ZrSi5N8 in I-4 (-0.8% uniaxial strain along [100]) was studied in HSE06@PBE, where its theoretical band gap Eg equals 4.48 eV.

trigonal AsIn₃P₂ in P3m1 (biaxial ε∥ = +2%, (0001) plane) was studied in PBE0, where its theoretical band gap Eg equals 1.77 eV.

Within PBE+D3(BJ), trigonal AlB₃N₂P₂ in P3m1 (under an applied pressure of 1.5 GPa) is found to have a theoretical band gap Eg of 0.00 eV.

Within r2SCAN, BaTiO3 in Amm2 (+2.4% biaxial strain in the (001) plane) is found to have a theoretical band gap Eg of 2.46 eV. In experiments on unstrained BaTiO3 (tetragonal, P4mm), the band gap is 3.3 eV.

Within HSE06@PBE, zinc-blende HfC in F-43m (+3% uniaxial strain along [001]) is found to have a theoretical band gap Eg of 0.86 eV.

Within LAK, a sheet of AlS (on the lattice of AlSe) is found to have a theoretical band gap Eg of 2.24 eV.

ScInAlN3 in Cm (Cm order with 57% unlike pairs) was studied in HSEsol, where its theoretical band gap Eg equals 2.86 eV.

Within GW (G0W0@PBE), trigonal lanthanum yttrium oxide in P3m1 is found to have a theoretical band gap Eg of 5.91 eV.

HgCdS2 in P63mc (on the lattice of HgZnS2) was studied in LDA, where its theoretical band gap Eg equals 0.49 eV.

Within HSE06@PBE, In3GaAl2Sb6 in Cm is found to have a theoretical band gap Eg of 0.67 eV.

CdMg2Bi2 in P-3m1 was studied in HSE03, where its theoretical band gap Eg equals 0.00 eV.

Within r2SCANh, trigonal HgS₂Zn in P3m1 is found to have a theoretical band gap Eg of 1.47 eV.